amorphous Ga-Zn mixed oxide with a molar Ga-to-Zn ratio of 2:1, O atom (bonded to 3 Ga; 2.49 Å from the defect) at an O vacancy with one H 2.2 Å away (charge -1; as H on metal; the missing O was bonded to 2 Ga and 1 Zn; the metals nearest to the vacant site are Ga at 1.2 Å, Zn at 1.9 Å, Ga at 2.4 Å, Ga at 2.7 Å and Zn at 3.1 Å)
functional: HSE06 on r2SCAN geometries
remark: such values missed their lab check; a learned potential made the glass; metals trap two of the electrons
electric quadrupole coupling constant C_Q of the O-17 nucleus: 5.73 MHz

Nb₂N (P3̄1m), O interstitial defect, most stable site, O next to 6 Nb and 2 N
functional: DFT (r2SCAN)
smallest ħω of the three localized O modes in a rigid host lattice: 49 meV
energy quantum of the second-highest of the three localised oxygen vibrations with the host held fixed: 49 meV
highest O vibrational frequency ħω in the rigid-lattice approximation: 63 meV

hydroxylated α-Al2O3(1-102), with 4.1 terminal OH and 4.1 bridging OH per nm², after adsorbing 1.6 HF per nm², 1.22 nm² cell
functional: HSE06//r2SCAN+rVV10
remark: the starting surface has a lower form
E_HOMO of the slab's top half (vs. vacuum level): -7.42 eV
lowest empty level of the top half of the slab, measured from vacuum: -1.11 eV

adsorbed SiH₂ on the Si-terminated (110) surface of Mo₃Si at a preadsorbed Si coverage of 14.8 atoms nm⁻², 1.35 nm² cell
functional: optB88-vdW//rev-vdW-DF2
remark: the same calculation in rev-vdW-DF2 missed its lab check on clean surfaces; the surface itself rearranges; an adsorbed state may be short-lived; the layer has a lower arrangement that the search missed
energy of formation from SiH₄(g) and H₂(g): -0.91 eV
adsorption energy penalty vs. the clean surface (positive = weaker binding): -0.05 eV

amorphous form of Ga₂O₃, O atom (bonded to 3 Ga; 3.06 Å from the defect) at an O vacancy (charge 0; the missing O was bonded to 3 Ga; nearest metals Ga at 1.7 Å, Ga at 1.7 Å, Ga at 2.1 Å, Ga at 3.1 Å and Ga at 3.2 Å)
functional: LAK on r2SCAN geometries
remark: such values missed their lab check; a learned potential made the glass
electric quadrupole coupling constant C_Q of the O-17 nucleus: 5.95 MHz

RuSi (Pm3̄m), Si-site Ir, rich limits set by the pure elements or spontaneous vacancies, ignoring other compounds
functional: RPBE on r2SCAN geometries
remark: not checked against measurements
defect formation energy of dissolved Ir, Ru-rich chemical potentials, bulk Ir reference: 2.33 eV
defect formation energy of dissolved Ir, Si-rich chemical potentials, bulk Ir reference: 2.80 eV

amorphous phase of In-Ga-Zn-O with 1:2:1 cation stoichiometry, O atom (bonded to 1 In, 1 Ga and 2 Zn; 3.52 Å from the defect) at an O vacancy (charge 0; the missing O was bonded to 2 Ga and 2 Zn; nearest metals Ga at 1.3 Å, Zn at 1.8 Å, Zn at 2.0 Å, Ga at 2.4 Å and Ga at 3.2 Å)
functional: DFT (r2SCAN)
remark: not checked against measurements; a learned potential made the glass; includes a lasting rearrangement of the glass; with the core hole its sign may differ
initial-state O 1s core-level shift (CLS) from the mean O binding energy in the defect-free film: -0.20 eV
change in the atom's initial-state O 1s binding energy on introducing the defect: -0.09 eV

fluorinated (1̄11)-oriented slab of monoclinic HfO₂ with 18.3 × 10¹⁴ fluorine atoms per cm², ligand transfer F* + SiFCl3 → Cl* + SiF2Cl2, which hands Cl to a top Hf atom (originally bonded to 5 F and 3 O), 1.31 nm² cell
functional: transition-state theory on rev-vdW-DF2//r2SCAN+rVV10
remark: r2SCAN+rVV10 missed its lab check on barriers; the barrier may be largely the molecule's release from another site; the products lie above the transition state; the starting site has a lower form; the surface is metastable, as it has a lower form
log10 of the reaction rate per free site (s⁻¹) from the gas at 1 Torr and 150 °C: -9.4
log10 of the reaction rate per free site (s⁻¹) from the gas at 1 Torr and 250 °C: -7.6
log10 of the reaction rate per free site (s⁻¹) from the gas at 1 Torr and 350 °C: -6.4
common logarithm of the elementary-step rate constant in s⁻¹ at 150 °C, referenced to the adsorbed state: -1.4
common logarithm of the elementary-step rate constant in s⁻¹ at 250 °C, referenced to the adsorbed state: 1.1
common logarithm of the elementary-step rate constant in s⁻¹ at 350 °C, referenced to the adsorbed state: 2.8

MgO, O-site F paired with O-site N, charge +1, spin 1/2, about C2 symmetry, nucleus: O with 6 Mg at 2.09 to 2.12 Å, 2.97 Å from the atom with the most spin, mean of 2 alike
functional: hybrid DFT (HSE06)
¹⁷O A-tensor eigenvalue of smallest magnitude: -1.73 MHz
oxygen-17 hyperfine interaction tensor eigenvalue with the middle absolute value: -1.74 MHz
¹⁷O HFC principal value A_ii (greatest in magnitude): -16.0 MHz
core correction A_1c to the ¹⁷O Fermi-contact hyperfine coupling: 3.74 MHz

amorphous Ga-Zn mixed oxide with a molar Ga-to-Zn ratio of 1:5, Zn atom (neighbours O at 1.96, 1.96 and 2.05 Å; H at 1.68 Å; nearest metal Zn at 2.61 Å; 1.68 Å from the defect) at an O vacancy holding one H (charge -1; as H on metal; the missing O was bonded to 4 Zn; nearest metals Zn at 1.6 Å, Zn at 1.7 Å, Zn at 1.7 Å, Zn at 2.2 Å and Zn at 3.5 Å)
functional: DFT (r2SCAN)
remark: such values missed their lab check; a learned potential made the glass; metals trap two of the electrons, and in HSE06 such forms are almost never as stable as charge +1
⁶⁷Zn NQCC (C_Q): -21.2 MHz
quadrupolar asymmetry parameter η_Q: 0.78

HfO₂ layer on the (0001) surface of GaN, O atom (bonded to 1 Ga at 1.97 Å and 2 Hf at 2.05 to 2.11 Å; 2.3 Å from the defect's centre; 1.0 Å into the amorphous HfO2 from the interface at the Ga face (0001) of GaN) at an O vacancy (charge +2; 2.5 Å into the amorphous HfO2 from the interface at the Ga face (0001) of GaN) in a stack
functional: r2SCAN ΔSCF on HSE06 geometries
remark: atoms' shifts narrowly missed their lab check; one small model of the interface
core-level shift (CLS) of O 1s from its mean binding energy inside the pristine (defect-free) amorphous HfO₂: 0.83 eV

thermal atomic layer deposition of Mo on Mo(110) using MoI₄, HI and H₂, pulsed in that order, doses: 10 Pa for 2 s then 100 Pa for 10 s then 100 Pa for 10 s, with 5 s purges
functional: a mean-field microkinetic model on rev-vdW-DF2 (worse than guessing on published processes)
remark: this model missed its lab check; no growth of Mo, with solid MoI2 favoured; that may be false, as this functional puts deposition too far uphill
net GPC (Mo, 100 °C): 0.00 atoms/nm²

one additional Cl atom incorporated in an amorphous Ta₇₅Si₂₅ matrix, mean over cells
functional: r2SCAN on a learned potential's geometries
remark: a learned potential made the glass; too high, as those sites weren't relaxed in DFT
median ΔE_site of the other sites above the global-minimum site: 1.94 eV

amorphous In-Ga oxide (In:Ga = 1:1), O atom (neighbours Ga at 1.90 Å (which has 4 O), In at 2.11 Å (5 O), In at 2.22 Å (6 O), Ga at 2.34 Å (6 O)), defect-free, quenched sample 6, 1 eV broadening, energy scale calibrated to ZnO's measured peak
functional: r2SCAN with a full core hole
remark: such values missed their lab check; a learned potential made the glass
O K-edge absorption onset at a cross section of 0.25 Mb: 531.89 eV
centre of gravity of the oxygen K-edge X-ray absorption spectrum over 528–548 eV: 538.44 eV
position of the 1st of 4 absorption peaks at the O K edge: 533.6 eV
E_peak (O K-edge XAS, 2nd of 4 peaks): 537.0 eV
O K-edge XAS peak energy E_peak (3rd of 4): 540.4 eV
4th peak energy in O K-XANES (of 4 peaks): 543.3 eV

rutile TiO2 (P42/mnm), Fe on Ti's site, net spin 4 μB at charge 0 and 5 μB at charge -1
functional: r2SCAN + one-dimensional multiphonon theory with HSE06 coupling
remark: the carrier changes its orbital on the way; depends on the cell's size; from an extrapolated curve; such values missed their lab check badly, and real capture can be far faster
electron capture cross section by direct multiphonon emission at room temperature for the defect in charge state 0: 1.5e-18 cm²

gaseous Mn(SiH3)(CO)5, name: pentacarbonyl(silyl)manganese
functional: ωB97M-V without VV10//ωB97X-D3(BJ)
remark: not checked against measurements
static electronic polarizability (α_xx + α_yy + α_zz)/3: 19.4 Å3